DFT results

When Si on Hf's site near the interface of orthorhombic Hf0.5Zr0.5O2(100) on amorphous SiO2 (0.1 Å into the amorphous SiO2 from interface 1, at a site bonded to 6 O) is calculated with TASK (remark: one site in one model; one charge is only metastable; includes a wider rearrangement of the stack; not converged with the cell's size; the same calculation in HSE06 missed its lab check), the E(0/-1) − Ev, orthorhombic Hf0.5Zr0.5O2 is 5.21 eV.